DFT-HSE06 run on K2Pb(SeO4)2 (R-3m) finished: calculated band gap = 5.30 eV
DFT-HSE06 run on C20H20N2O8 (P-1) finished: calculated band gap = 4.57 eV
DFT-HSE06 run on olivine-type Mn2SnSe4 finished: calculated band gap = 1.31 eV
GW (G₀W₀@r2SCAN) run on Ba2Ca2BiSbS (I4mm) finished: calculated band gap = 1.37 eV
DFT-HSE06 run on lithium thallium lead chloride (LiTlPbCl4) (P21/m) finished: calculated band gap = 4.49 eV
DFT-HSE06 run on AcMnGeO5 (C2/c) finished: calculated band gap = 3.61 eV
DFT-r2SCAN run on Li3PmBi2 (P-3m1) (remark: 4f levels left out) finished: calculated band gap = 0.00 eV
DFT-HSE06 run on BaGd2Te4 (Pnma) finished: calculated band gap = 1.39 eV